First-principles data

An aluminum-for-copper substitution (Al_{Cu}) in Ca₂CuO₃ (#71) (1 in 5) was studied in PET-OMat-S (machine-learned potential), where its energy of substitution equals -3.60 eV.

Co substituting for Ga in spinel ZnGa2O4 (Fd-3m) (1 in 8) was studied in LDA, where its energy of substitution equals 2.08 eV.

Ag substituting for Cu (site 3 of 3) in PdCu6 (R-3m) (1 in 24) was studied in GGA-PBEsol, where its energy of substitution equals 0.22 eV.

A cobalt-for-arsenic substitution (Co_{As}) in Ag₃AsO₄ (#218) (1 in 4) was studied in GGA-PBEsol (remark: doubtful), where its energy of substitution equals 2.85 eV.

Ge substituting for Pd in L12 PdCu3 (Pm-3m) (1 in 8) was studied in HSE06, where its energy of substitution equals 0.34 eV.

Within GGA-PBEsol, a nickel-for-silver substitution (Ni_{Ag}) (site 2 of 3) in Ag₂Cu (#164) (1 in 24) is found to have an energy of substitution of 0.60 eV.

Within HSE06, an yttrium-for-bismuth substitution (Y_{Bi}) in Bi₂Si₃O₉ (#176) (1 in 4) is found to have an energy of substitution of -6.07 eV.

A selenium-for-arsenic substitution (Se_{As}) (site 2 of 4) in Ga₈P₃As₄Sb (#6) (1 in 8) was studied in PET-OMat-S+D3(BJ) (machine-learned potential), where its energy of substitution equals -0.09 eV.

Within GGA-PBEsol, a phosphorus-for-sulfur substitution (P_{S}) in Ag₂Al₂SSe₃ (#5) (1 in 4) is found to have an energy of substitution of 1.83 eV.

Within r²SCAN, a ruthenium-for-cobalt substitution (Ru_{Co}) (next to 4 Ag, 5 Co and 3 Cu) in Co₃AgCu₂ (#8) (1 in 18) is found to have an energy of substitution of 0.49 eV.

Within LDA, a cadmium-for-indium substitution (Cd_{In}) (site 2 of 4) in Ni₆CuIn₅ (#187) (1 in 15) (remark: doubtful: it includes the strain energy of another functional's geometry) is found to have an energy of substitution of 0.45 eV.

A gold-for-nickel substitution (Au_{Ni}) in Ra₂IrNiO₆ (#225) (1 in 4) was studied in r²SCAN (remark: doubtful: the cell's symmetry or starting geometry may have kept it from a lower structure), where its energy of substitution equals 3.70 eV.